non-crystalline SiO2 with 4.1 surface OH groups per square nanometer, tris(dimethylamino)silane adsorbed on a full inhibitor layer of (dimethylamino)trimethylsilane (bound by SiMe3(NMe2) + H* → SiC3H9* + C2H7N; 2.8 per nm²), 1.45 nm² surface unit cell, gas-phase pressure of 10 Pa / transition-state theory on optB88-vdW//r²SCAN+rVV10 (remark: not checked against measurements; one patch of a glass that a learned potential made; the slab has a lower form; with estimated vibrations) / log10 of the equilibrium fractional coverage by the intact molecule, ignoring reactions (250 °C) -6.9
bare W(110), H2 adsorbed on a full inhibitor layer of butylphosphonic acid (bound by BuPO3H2 → PC4H10O3* + ½ H2; 5.4 per nm²), 1.48 nm² cell, gas at 10 Pa / transition-state theory on rev-vdW-DF2//r²SCAN+rVV10 (remark: r2SCAN+rVV10 missed its lab check on layers' densities and losses) / log10 of the equilibrium fractional coverage by the intact molecule, ignoring reactions (250 °C) -11.4
clean (111) facet of Pt, HfCl4 adsorbed on a full inhibitor layer of ethanol (bound by EtOH → C2H5O* + ½ H2; 4.2 per nm²), 1.67 nm² surface unit cell, gas-phase pressure of 10 Pa / transition-state theory on optB88-vdW//r²SCAN+rVV10 (remark: not checked against measurements; the reference layer relaxed to a lower form; with estimated vibrations) / log10 of the equilibrium fractional coverage by the intact molecule, ignoring reactions (250 °C) -0.3
bare TiN(100) surface, MoO2Cl2 adsorbed on a full inhibitor layer of 1,2,4-triazole (bound by triazole → C2H2N3* + ½ H2; 5.6 per nm²), less one molecule per cell,, 1.78 nm² surface unit cell, gas-phase pressure of 10 Pa / transition-state theory on optB88-vdW//r²SCAN+rVV10 (remark: not checked against measurements; with estimated vibrations) / log10 of the equilibrium fractional coverage by the intact molecule, ignoring reactions (400 °C) -3.3
amorphous Ta2O5 with 4.7 OH per nm², MoOF4 adsorbed, 1.27 nm² cell, gas at 10 Pa / transition-state theory on r²SCAN+rVV10 (remark: not checked against measurements; includes a surface proton's move; one patch of a glass that a learned potential made; the slab has a lower form) / log10 of the equilibrium fractional coverage by the intact molecule, ignoring reactions (250 °C) 0.0
NH2/NH-terminated amorphous Si3N4 (4.3 NH2/nm², 4.3 NH/nm²), MoO2Cl2 adsorbed on a full inhibitor layer of HCOOH (bound by HCOOH + NH2* → CHO2* + NH3; 4.3 per nm²), less one molecule per cell,, 1.16 nm² surface unit cell, gas-phase pressure of 10 Pa / transition-state theory on ωB97M-V//r²SCAN+rVV10 (remark: not checked against measurements; one patch of a glass that a learned potential made; the slab has a lower form; with estimated vibrations) / log10 of the equilibrium fractional coverage by the intact molecule, ignoring reactions (400 °C) -3.4
non-crystalline Al2O3 with 7.2 surface OH groups per square nanometer, Mo(CO)6 adsorbed on a full inhibitor layer of (dimethylamino)trimethylsilane (bound by SiMe3(NMe2) + H* → SiC3H9* + C2H7N; 2.7 per nm²), 1.11 nm² surface unit cell, gas-phase pressure of 10 Pa / transition-state theory on ωB97M-V//r²SCAN+rVV10 (remark: not checked against measurements; one patch of a glass that a learned potential made; the slab has a lower form; with estimated vibrations) / log10 of the equilibrium fractional coverage by the intact molecule, ignoring reactions (250 °C) -6.9
non-crystalline HfO2 with 6.7 surface OH groups per square nanometer, (cyclopentadienyl)tris(dimethylamido)hafnium adsorbed on a full inhibitor layer of ethanol (bound by EtOH + OH* → C2H5O* + H2O; 5.9 per nm²), less one molecule per cell,, 1.19 nm² surface unit cell, gas-phase pressure of 10 Pa / transition-state theory on rev-vdW-DF2//r²SCAN+rVV10 (remark: not checked against measurements; one patch of a glass that a learned potential made; with estimated vibrations) / log10 of the equilibrium fractional coverage by the intact molecule, ignoring reactions (250 °C) -8.5
clean (110) facet of Mo, tetrakis(dimethylamido)hafnium adsorbed on a full inhibitor layer of acetic acid (bound by AcOH → C2H3O* + O* + ½ H2; 3.9 per nm²), less one molecule per cell,, 1.54 nm² surface unit cell, gas-phase pressure of 10 Pa / transition-state theory on r²SCAN+rVV10 (remark: not checked against measurements; with estimated vibrations) / log10 of the equilibrium fractional coverage by the intact molecule, ignoring reactions (250 °C) -1.1
clean (0001) facet of Ru, bis(ethylcyclopentadienyl)ruthenium adsorbed on a full inhibitor layer of N,N-dimethylaniline (bound by PhNMe2 → C8H10N* + ½ H2; 1.9 per nm²), 1.57 nm² surface unit cell, gas-phase pressure of 10 Pa / transition-state theory on optB88-vdW//r²SCAN+rVV10 (remark: not checked against measurements; with estimated vibrations) / log10 of the equilibrium fractional coverage by the intact molecule, ignoring reactions (250 °C) -5.8
non-crystalline TiO2 with 4.1 surface OH groups per square nanometer, MoCl5 adsorbed on a full inhibitor layer of acetylacetone (enol) (bound by Hacac + OH* → C5H7O2* + H2O; 2.0 per nm²), 1.46 nm² surface unit cell, gas-phase pressure of 10 Pa / transition-state theory on HSE06-D3(BJ)//r²SCAN+rVV10 (remark: not checked against measurements; one patch of a glass that a learned potential made; with estimated vibrations) / log10 of the equilibrium fractional coverage by the intact molecule, ignoring reactions (400 °C) -5.0